Calculated properties

Calculations on CHNC(CH3)NC* + O* -> CNC(CH3)NC* + OH* on Rh (111) with harmonic transition-state theory on RPBE//rev-vdW-DF2 yield a 200 °C forward rate constant per site at unit coverages, log10(k/s⁻¹) of -1.5, a 300 °C forward rate constant per site at unit coverages, log10(k/s⁻¹) of 1.2, a 400 °C forward rate constant per site at unit coverages, log10(k/s⁻¹) of 3.1 and a log10 of the reverse rate coefficient in s⁻¹ per surface site at 300 °C, for unit coverages of the reacting species of -1.4. Calculations on an isolated neutral Be–Pd atom pair (lowest unrestricted SCF solution located) with scalar-relativistic r2SCAN yield an expectation value of S² at a separation of 0.4 Å of 0.00, an expectation value of S² at a separation of 0.45 Å of 0.00, an expectation value of S² at a separation of 0.5 Å of 0.00, an expectation value of S² at a separation of 0.6 Å of 0.00, an expectation value of S² at a separation of 0.7 Å of 0.00 and an expectation value of S² at a separation of 0.8 Å of 0.00. Calculations on the gas-phase reaction Si(OCH3)3(CH2CH2CH3) + Si(OH)(NH2)3 → Si(NH2)3(OSi(OCH3)2(CH2CH2CH3)) + CH3OH (second reactant: a molecular model of a silanol on nitride; surface modeled: silicon nitride) with ωB97X-D3(BJ) yield a distance between the newly bonded Si and O atoms in the first product of 1.62 angstrom, a Mayer bond order of the first product's new silicon–oxygen bond of 1.20, a Si Hirshfeld charge (reaction site, first product) of 0.52 e, a H-O bond length in the second product (bond formed by the reaction) of 0.96 angstrom and a H–O Mayer bond order in the second product (new bond) of 0.98. Calculations on an O atom (neighbours Zn at 1.92 Å (which has 4 O), Zn at 2.08 Å (4 O), In at 2.17 Å (6 O), In at 2.24 Å (5 O); 1.94 Å from the defect) at an O vacancy (charge +2; the missing O was bonded to 2 In and 1 Zn; nearest metals Zn at 2.0 Å, In at 2.3 Å, In at 2.6 Å, Ga at 3.2 Å and Zn at 3.3 Å) in amorphous In-Ga-Zn-O (In:Ga:Zn = 3:1:2) with DFT-r2SCAN (remark: such values missed their lab check; a learned potential made the glass) yield a C_Q (e²qQ/h) of ¹⁷O of 2.49 MHz and an electric-field-gradient (EFG) asymmetry η of 0.23. Calculations on the gas-phase reaction CH3C(NH)NH2 → NH2CNH + CH3 with a collision-limit estimate on ωB97M-V//PBE0-D3(BJ) with Lindemann falloff (remark: not checked against measurements) yield a lg(k<sub>upper</sub> / s⁻¹) at 300 °C, 100 Pa of N<sub>2</sub> of -15.8. With ωB97X-D3(BJ), we obtain for the gas-phase reaction HfCpCl3 + cyclo[NHSiH2NHSiH2] → Hf(NHSiH2NHSiH2(cyclo[CHCHCHCHCH]))Cl3 (second reactant: a molecular model of a silazane ring of two Si; surface modeled: silicon nitride) a Hf–C interatomic distance for the bond that reacts in the first reactant of 2.47 angstrom, a Mayer bond order of the reacting Hf-C bond in the first reactant of 1.82 and an atomic charge of Hf in the first reactant from Hirshfeld population analysis of 0.56 e. With DFT-r2SCAN, we obtain for Y replacing Al in Al<sub>7</sub>BN<sub>8</sub> (Cm) (ordered-alloy cell, site 4b, N coordination number 4, mean interatomic distance to these N atoms 1.90 Å) a d<sub>min</sub>(Y–N), q = -1 of 2.18 angstrom, a displacement of Y from the lattice site in charge state -1 of 0.12 angstrom, a d<sub>min</sub>(Y–N), q = -2 of 2.18 angstrom and a displacement of Y from the lattice site in charge state -2 of 0.12 angstrom. Calculations on the reaction triazole* → triazole at a full inhibitor layer of 1,2,4-triazole (bound by triazole + OH* → C2H2N3* + H2O; 2.7 per nm²) on amorphous Al2O3 with 7.2 OH per nm² (1.11 nm² cell) with transition-state theory on optB88-vdW//r2SCAN+rVV10 (remark: r2SCAN+rVV10 missed its lab check on layers' densities and losses; one patch of a glass that a learned potential made; the saddle may be that of another motion; the slab has a lower form) yield a forward activation energy from the Arrhenius equation at 250 °C of 0.89 eV, a lg(k<sub>forward</sub>/s⁻¹) at 250 °C of 5.1 and a log10 of the backward rate constant (s⁻¹) at 250 °C of 11.3. With DFT-PBEsol, we obtain for tantalum nitride (P-6m2) (structure type WC, tensile axis ∥ [0001], other σ<sub>ij</sub> = 0) (remark: the same calculation in r2SCAN missed its lab check; in r2SCAN an instability sets in before the peak) an ideal tensile strength (first maximum of the true stress) of 118.1 GPa. With RPBE, we obtain for substitutional Sn on Si sites at the (112)[1-10] symmetric tilt grain boundary of C11b-MoSi<sub>2</sub> (solute concentration at the boundary of 1 atom/0.82 nm²) (remark: not checked against measurements) a solute-induced change in the work of separation per solute atom in the Rice-Wang model, lowest-energy site on either fracture surface (negative = embrittling) of -1.29 eV. With ωB97X-D3(BJ), we obtain for gaseous AsHF2 (name: difluoroarsine) an As–H distance of 1.532 angstrom, a centre-to-ligand As–F distance of 1.735 angstrom, a F–As–F angle of 97 ° and a bond angle ∠(F–As–H) of 94 °. With rev-vdW-DF2, we obtain for SiH<sub>3</sub>OC(CH<sub>3</sub>)(CHC(CH<sub>3</sub>)(O))/IrSi(011) (Si-terminated, cell axes b < a < c) (remark: a lower, chelated state may have been missed) a shortest C-Ir distance (adsorbate C, surface Ir) of 2.25 angstrom, a shortest O-Si distance (adsorbate O, surface Si) of 1.71 angstrom, a shortest C-Si distance (adsorbate C, surface Si) of 2.18 angstrom, a r<sub>max</sub>(C–C), adsorbate-internal bonds of 1.52 angstrom, a longest C–O bond in the adsorbed species of 1.44 angstrom and a r(O–Si) within the adsorbate of 1.69 angstrom.